Formula, Space group, Theory, Electron DOS effective mass [m_e], 300 K effective density of conduction-band states N_C [per cm³], Energy offset of the second conduction band from the first [eV], Effective mass of a hole (m*_h) [m_e], Effective hole mass for density of states calculations [m_e], Valence-band effective DOS at room temperature [per cm³]
Ba3SrPa2N6, "C2/m, no. 12", DFT (r2SCAN), 0.57, 1.1e+19, 0.82, 0.81, 1.5, 4.5e+19